Calculated properties

| Compound | System | Theory | Remark | Result |
|---|---|---|---|---|
| SiO2 on Si0.5Ge0.5(001) strained to Si | Si dangling bond (backed by two Si and one Ge, a centre of the Pb family) near the interface, 0.9 Å into the Si0.5Ge0.5 from interface 1, total charge 0, reaction: Si• + HCl → Si-Cl + H | r2SCAN | one path at one site in one model; a route with other bond changes is lower; the released atom ends up bonded, not free; not checked against measurements | forward activation energy 0.63 eV |
| Si dangling bond back-bonded to three Si atoms near the HfO2/Si(001) interface | 0.6 Å into the Si from interface 1, the upper (001) face of Si against HfO2, total charge 0, reaction: Si• + HCl → Si-Cl + H | r2SCAN | one path at one site in one model; the bonds that change differ from those named; the released atom ends up bonded, not free; more than one step, with one saddle converged; not checked against measurements | forward activation energy 0.02 eV; activation energy for the reverse reaction, Ea,r 1.41 eV |
| near-interface Si dangling bond with three C back-bonds at nitrided SiO2 on polar-face 4H-SiC | 0.7 Å into the 4H-SiC from interface 1, the Si face, (0001), of 4H-SiC against nitrided SiO2, total charge 0, reaction: Si• + H2S → Si-SH + H | LC-ωPBE | one path at one site in one model; the bonds that change differ from those named; not checked against measurements | forward activation energy 0.08 eV |
| a regular Ge-Ge bond near the interface of GeO2 on Ge(001) (model 2) | 0.0 Å into the Ge from interface 1, total charge 0, reaction: Ge-Ge + H2O → Ge-OH + H-Ge | HISS | one path at one site in one model; the bonds that change differ from those named; not checked against measurements | forward activation energy 1.99 eV; activation energy for the reverse reaction, Ea,r 1.23 eV; reaction energy ΔEr (EFS − EIS) 0.76 eV |
| dangling bond on an As atom back-bonded to two Ga atoms close to the As-terminated GaAs(001)/Al2O3 interface | 0.7 Å into the GaAs from interface 1, the upper As-terminated (001) face of GaAs against Al2O3, total charge 0, reaction: among the atoms of As• + NH3, a step that breaks As-As, Al-N and N-H and forms As-N, As-H and Al-N | LC-ωPBE | one path at one site in one model; a more direct path may be much lower; the dangling bond's spin starts on another atom; more than one step, with one saddle converged; not checked against measurements | forward activation energy 2.91 eV; activation energy for the reverse reaction, Ea,r 2.14 eV |
| a regular Ga-O bond near the interface of Al2SiO5 on GaN(0001) | 0.1 Å into the amorphous Al2SiO5 from interface 1, the Ga face, (0001), of GaN against Al2SiO5, total charge 0, reaction: Ga-O + H2 → Ga-H + H-O | RPBE | one path at one site in one model; not checked against measurements | forward activation energy 1.25 eV |
| a Ga dangling bond (backed by two As and one O) near the interface of Al2O3 on cation-terminated In0.5Ga0.5As(001) | 0.5 Å into the In0.5Ga0.5As from interface 2, the lower cation-terminated (001) face of In0.5Ga0.5As against Al2O3, total charge 0, reaction: Ga-Cl + H2O → Ga-OH + HCl | r2SCAN | one path at one site in one model; not checked against measurements | forward activation energy 1.66 eV; activation energy for the reverse reaction, Ea,r 0.04 eV; reaction energy ΔEr (EFS − EIS) 1.61 eV |
| threefold-coordinated Si atom with one dangling bond and three O neighbours, near the interface between SiO2 and Si(001) | 3.1 Å into the amorphous SiO2 from interface 1, total charge 0, reaction: Si• + HCl → Si-Cl + H | HISS | one path at one site in one model; not checked against measurements | forward activation energy 0.59 eV; activation energy for the reverse reaction, Ea,r 1.01 eV; reaction energy ΔEr (EFS − EIS) -0.41 eV |
| a Si dangling bond (backed by two Si and one Ge) near the interface of HfO2/SiO2 on Si0.75Ge0.25(001) strained to Si | 0.4 Å into the Si0.75Ge0.25 from interface 1, the upper (001) face of Si0.75Ge0.25 against SiO2, total charge 0, reaction: Si• + HCl → Si-Cl + H | r2SCAN | one path at one site in one model; the released atom ends up bonded, not free; an end point may not be fully relaxed; not checked against measurements | forward activation energy 1.24 eV |
| Ge dangling bond with two Ge and one Si back-bond near the SiO2/Si0.25Ge0.75(001) interface, the Si0.25Ge0.75 relaxed | 0.5 Å into the Si0.25Ge0.75 from interface 2, total charge 0, reaction: Ge-H + H′2 → Ge-H′ + HH′ | RPBE | one path at one site in one model; the same calculation in HSE06 missed its lab check | forward activation energy 2.82 eV; activation energy for the reverse reaction, Ea,r 2.01 eV; reaction energy ΔEr (EFS − EIS) 0.81 eV |
| near-interface V_O, SiO2 on Si-strained Si0.75Ge0.25(001) | 5.7 Å into the amorphous SiO2 from interface 1, total charge 0, reaction: Si-Si + HCl → Si-Cl + H-Si | r2SCAN+rVV10 | one path at one site in one model; an end point may not be fully relaxed; may include a change elsewhere in the stack; more than one step, with one saddle converged; the reactants have a lower arrangement; not checked against measurements | forward activation energy 1.33 eV |
| Ge dangling bond back-bonded to three Ge atoms near the SiO2/Ge(001) interface | 1.1 Å into the Ge from interface 2, total charge 0, reaction: Ge• + H2O → Ge-OH + H | RPBE | one path at one site in one model; the released atom ends up bonded, not free; a higher saddle may be missing; not checked against measurements | forward activation energy 2.04 eV; activation energy for the reverse reaction, Ea,r 0.64 eV |
| an O vacancy near the interface of HfO2/SiO2 on Si(110) | 2.0 Å into the amorphous SiO2 from interface 3, the second interface of SiO2 with HfO2, total charge +1, reaction: H in the O vacancy → the vacancy + H on a nearby anion | HISS | one path at one site in one model; not checked against measurements | forward activation energy 2.90 eV |
| an N dangling bond (backed by two Si and one Ga) near the interface of Si3N4 on the polar faces of Al0.25Ga0.75N | 1.5 Å into the amorphous Si3N4 from interface 1, the metal face, (0001), of Al0.25Ga0.75N against Si3N4, total charge 0, reaction: N-H → bare N + H on a nearby anion | RPBE | one path at one site in one model; not checked against measurements | forward activation energy 0.30 eV; activation energy for the reverse reaction, Ea,r 0.18 eV; reaction energy ΔEr (EFS − EIS) 0.12 eV |